[r²SCAN] CsBaLa32As30 (P422, no. 89): net magnetization = 0.0 μ_B/atom
[r²SCAN] BaSb2O6 (P-31m, no. 162): net magnetization = 0.0 μ_B/atom
[r²SCAN] Zr4O (R-3m, no. 166) (remark: the magnetic order is undecided): net magnetization = 0.1 μ_B/atom
[r²SCAN] Ag32SbO16N15S8 (P1, no. 1): net magnetization = 0.0 μ_B/atom
[r²SCAN] Hf3AlC (Pm-3m): net magnetization = 0.0 μ_B/atom
[HSE06+D3] NiInSb2 (I-42d, no. 122): net magnetization = 0.0 μ_B/atom
[r²SCAN] Nb2AlSiAs2 (P-4m2): net magnetization = 0.0 μ_B/atom
[r²SCAN] ThCu (Cmcm, no. 63): net magnetization = 0.0 μ_B/atom
[r²SCAN] Cr4AlB5 (Cmcm, no. 63) (remark: the magnetic order is undecided): net magnetization = 0.0 μ_B/atom
[HSE] Cu4BeSi2S7 (Cc): net magnetization = 0.0 μ_B/atom
[SCAN] Ba4RuO5 (Immm, no. 71) (remark: the magnetic order is undecided): net magnetization = 0.2 μ_B/atom
[r2SCAN+rVV10] half-Heusler HfCoSb (F-43m): net magnetization = 0.0 μ_B/atom
[HSE06+D3] As23Se2S24Br23 (P1, no. 1): net magnetization = 0.0 μ_B/atom
[HSE] V2O5 (P4mm): net magnetization = 0.0 μ_B/atom
[r²SCAN] LiCo2Ni (Immm, no. 71): net magnetization = 1.1 μ_B/atom
[r²SCAN] HoOI (P4/nmm, no. 129) (remark: 4f moments left out): net magnetization = 0.0 μ_B/atom
[r²SCAN] Os4TlSb12 (Im-3, no. 204): net magnetization = 0.0 μ_B/atom
[r²SCAN] LiSiBO4 (I-4): net magnetization = 0.0 μ_B/atom
[r²SCAN] Hf9N10 (P2/m, no. 10): net magnetization = 0.0 μ_B/atom
[r2SCAN+rVV10] ReSbSiO8 (C222_1, no. 20): net magnetization = 0.0 μ_B/atom
[r²SCAN] ordered Ga0.5Al1.5Te3 (P-1, no. 2): net magnetization = 0.0 μ_B/atom
[r²SCAN] Ni3Sn (P6_3/mmc, no. 194): net magnetization = 0.0 μ_B/atom
[r2SCAN+rVV10] YSbCl3 (P-3): net magnetization = 0.0 μ_B/atom
[r²SCAN] Ni2Cu5Sn6Sb2 (P-3m1): net magnetization = 0.0 μ_B/atom
[GGA-PBEsol] Re4TcC3 (P-6m2, no. 187): net magnetization = 0.0 μ_B/atom
[r2SCAN+rVV10] KGd3O2NBr3 (Fmmm, no. 69): net magnetization = 0.0 μ_B/atom
[r2SCAN+U] SrCu2O4 (I4_1/a, no. 88): net magnetization = 0.0 μ_B/atom
[r²SCAN] Ca12Gd5AlTa6O36 (P-1, no. 2) (remark: the magnetic order is undecided): net magnetization = 0.6 μ_B/atom
[r2SCAN+rVV10] GdAg14Cd6GaSn6Te14Se14 (P1) (remark: the magnetic order is undecided): net magnetization = 0.1 μ_B/atom
[r²SCAN] V4P3S (P6_3/mmc, no. 194): net magnetization = 0.0 μ_B/atom
[r²SCAN] LiCuAl2S4 (Pmn2_1, no. 31): net magnetization = 0.0 μ_B/atom
[r2SCAN+rVV10] Na2C12(BH4) (P3m1, no. 156): net magnetization = 0.0 μ_B/atom